Au2SrBr8 in I422; HSE06 hybrid DFT; computed bandgap 1.57 eV
Rh4La6Ca in P1; r2SCAN meta-GGA; computed bandgap 0.00 eV
DyCeTl2Se4 in P2/m; r2SCAN+rVV10 (remark: 4f levels left out); computed bandgap 0.98 eV
Ba2CaCu2HgO6 in P4/mmm; HSE06 hybrid DFT; computed bandgap 1.49 eV
K2H3PO8Se in Pc; HSE06 hybrid DFT; computed bandgap 6.41 eV
Ga3Pt12Nb in P4/mmm; r2SCAN meta-GGA; computed bandgap 0.00 eV
Mg(NO3)2 in Pa-3; GW (G₀W₀@r2SCAN); computed bandgap 8.35 eV
Cu2AmO10P2 in C2/m; HSE06 hybrid DFT; computed bandgap 2.71 eV